DFT results

ScMg3Zn8 (P3m1, no. 156) / r2SCAN / elastic constant (C11): 146 GPa / elastic constant (C12): 54.0 GPa / elastic constant (C13): 39.0 GPa / elastic constant (C33): 161 GPa / elastic constant (C44): 44.2 GPa / elastic constant (C14): -4.4 GPa
ordered Hf0.5Zr1.5Co (Fmm2, no. 42) / r2SCAN / mean spins with what they induce (Co): 0.60 μB